First-principles data

[r2SCAN] interstitial carbon near the 4H-SiC(1-100)/SiO2 interface, 0.9 Å into the 4H-SiC from interface 1, bonded to 3 C at charge +2, bonded to 3 C + 1 Si at charge -2 (remark: one site in one model; includes a wider rearrangement of the stack; the defect moves or rebonds away from this site; the same calculation in HSE06 missed its lab check): trap energy E_T − E_V for the +2/+1 transition, with E_V of 4H-SiC = 0.04 eV, trap energy E_T − E_V for the +1/0 transition, with E_V of 4H-SiC = 1.23 eV, trap energy E_T − E_V for the 0/-1 transition, with E_V of 4H-SiC = 2.50 eV